DFT results

Sn2SiS2Se4 [P3m1], under an applied pressure of 3 GPa
functional: r²SCAN+D3(BJ)
frequency of the lowest Γ-point optical mode (negative values denote imaginary frequencies): 27.92 cm^-1

Ta4Nb4MnFe [Cmmm], +2.4% uniaxial strain parallel to [010]
functional: MACE-MPA-0 (machine-learned potential)
frequency of the lowest Γ-point optical mode (negative values denote imaginary frequencies): 68.96 cm^-1